First-principles data

Formula & Symmetry & Theory & Remark & Result \\
\hline
tetragonal Cs$_{2}$NaMnF$_{6}$ & I4/mmm & r²SCAN+U and HSE06 & - & frequency ω of the strongest infrared-active mode 526 cm^-1; intensity of the strongest IR band 787 km/mol; total infrared intensity 2004 km/mol; highest LO frequency of the IR-active modes 579 cm^-1 \\
tetragonal NbGa$_{2}$Al & I-4m2 & r²SCAN & - & phonon cutoff energy 41 meV \\
half-Heusler TaPtGa & - & r²SCAN + spin-orbit coupling & The undoped crystal's own electrons and holes change the coefficient by 10 μV/K or more up to 10¹⁸ per cm³ at 900 K, and the second set's often at heavier doping and lower temperature too. Those values hang on the gap, and on giving electrons and holes the same relaxation time. HSE06 gives these bands a gap of 1.49 eV & intrinsic Seebeck coefficient at 600 K with DOS scattering -683 uV/K; intrinsic Seebeck coefficient at 900 K with DOS scattering -485 uV/K \\
rutile ZnF$_{2}$ & P4$_{2}$/mnm & r²SCAN & - & Frohlich constant for electrons 3.11; polaron binding energy for electrons 167 meV; polaron-renormalized electron effective mass 0.87 m0; dimensionless Fröhlich hole–phonon coupling constant 8.15; mean energy of the longitudinal polar phonons 51 meV \\
tetragonal ZrTa$_{2}$N & P4/nmm & PBEsol + spin-orbit coupling & - & plasma energy ħω_p 4.3 eV; square root of the mean-square Fermi velocity 0.41 ×10⁶ m/s; density of states at the Fermi level for both spins 0.62 per eV per atom; total e–ph coupling constant 0.48; transport electron-phonon coupling constant 0.53; phonon energy at which the cumulative transport electron-phonon coupling reaches half its total 15 meV \\
trigonal NiGeSbO$_{6}$ & P-31c & r²SCAN+U & - & arithmetic mean of the phonon frequencies 385 cm^-1; T$_{D}$ derived from the average phonon frequency 739 K; largest gap in the phonon spectrum 28 cm^-1; E$_{ZPE}$ 71.6 meV/atom; isochoric specific heat capacity (298 K) 0.475 J/(g K) \\
O3-NaCrO2 & R-3m & r²SCAN+U & - & hull distance 0.0 meV/atom; ρ$_{calc}$ 4.37 g/cc \\
NaHF2 & R-3m & r²SCAN & - & shortest H–F distance 1.14 Å; shortest Na–F distance 2.29 Å \\